First-principles data

C12H12Br4CuN2 [P-1], +1.6% (100) biaxial strain by PBEsol+D3(BJ) (remark: doubtful: a missing or small moment may come from starting with too little spin, or none) => DOS near E_F (about ±0.4 eV) 0.093 states/eV per atom